First-principles data

formula & symmetry & case & functional & remark & migration barrier (along [001]) [eV] & migration barrier (in all three dimensions) [eV] & solution energy at the highest saddle (against bulk Sn) [eV] & energy of the true interstitial above the lowest form, where it takes a host atom's site [eV] & migration barrier as a true interstitial, never resting on a host atom's site [eV] \\
\hline
IrO2 & P4_2/mnm, no. 136 & Sn_i diffusion & optB86b-vdW on r2SCAN geometries & not checked against measurements & 0.85 & 1.83 & 5.28 & 0.01 & 0.84 \\